C<sub>2</sub>Ca<sub>3</sub>N<sub>4</sub>O in P-3m1 was studied in r2SCAN, of the electrons alone, where its refr. index equals 1.819 and its optical birefringence equals 0.356.
Al<sub>5</sub>Be<sub>4</sub>In<sub>3</sub>S<sub>16</sub> in Pm was studied in r2SCAN, of the electrons alone, at long wavelengths, where its refr. index equals 2.483 and its optical birefringence equals 0.034.
In experiments on H2O7Si3 (silhydrite), the refractive index is 1.466 (at 589 nm, average index). Within r2SCAN, of the electrons alone, at long wavelengths, H<sub>2</sub>O<sub>7</sub>Si<sub>3</sub> in C2 is found to have a refr. index of 1.518 and an optical birefringence of 0.027.
Within r2SCAN, of the electrons alone, at long wavelengths, Rb2Ag2SiTe4 in Ibam is found to have a refr. index of 2.483 and an optical birefringence of 0.305.
Al<sub>3</sub>AsO<sub>6</sub> in R-3 was studied in r2SCAN, of the electrons alone, at long wavelengths, where its refr. index equals 1.783 and its optical birefringence equals 0.062.